Compound; Space group; Case; expt.; Method; Remark; Result
W₃TiCN₃; P3m1; -; -; DFT-PBEsol; -; atomic volume 10 Å³ per atom
Si₄Ge₂CSn; P3m1; P3m1 chemical order, 8% hetero-pairs; -; PET-MAD-S 1.6 (machine-learned potential); -; energy difference ΔE with respect to the P3m1 arrangement having 31% dissimilar-atom pairs -49.35 meV/atom
Zr₁₀SiAsSb₆; P3̄1m; -; -; DFT (LDA); -; calculated energy band gap 0.0 eV
AlBNP; P6̄m2; uniaxial strain ∥ [112̄0]: -1%; -; PBE+D3(BJ); -; "E_strained − E_unstrained 1.740 meV/atom; uniaxial normal stress (compression negative) -3.921 GPa"
Fe₁₂ScB₆; R3̄m; -; -; DFT-PBE; -; "cell parameter a 9.509 Å; length of lattice vector c 7.336 Å"
TiZrCaPbO₆; F4̄3m; -; -; MACE-MPA-0 (machine-learned potential); -; ΔHf -2.9 eV/atom
MoHf₃C₂N₂; P4mm; -; -; MACE-MPA-0 (machine-learned potential); -; ΔHf -1.1 eV/atom
Ga3As2Sb; Pm; -; -; MACE-MPA-0+D3(BJ) (machine-learned potential); -; ΔHf -0.2 eV/atom
κ-aluminium oxide; -; -; formation enthalpy = -1666.5 kJ/mol (κ, 298 K); DFT (LDA); doubtful: it includes the strain energy of another functional's geometry; ΔHf -3.4 eV/atom
Mg₄SSe₃; Pm; uniaxial strain ∥ [001]: -1.2%; -; SevenNet-0 (machine-learned potential); -; "E_strained − E_unstrained 0.580 meV/atom; uniaxial normal stress (compression negative) -0.581 GPa"
Sn₃HfO₈; Cmmm; P = 4.5 GPa; -; DFT (r2SCAN); -; atomic volume 11 Å³ per atom
InGa3Sb4; I-42m; I-42m order; -; DFT (r2SCAN); -; atomic volume 30 Å³ per atom